DFT results

| Formula | Symmetry | Case | Functional | Result |
|---|---|---|---|---|
| AlAsS2Se2 | P-4 | - | DFT-LDA | calculated band gap 1.06 eV |
| TiSnS4 | - | sheet | DFT (PBE) | lattice constant a 3.550 Å; lattice constant b 6.294 Å; mean distance to the nearest neighbour 2.485 Å; height between the outermost atoms 2.903 Å |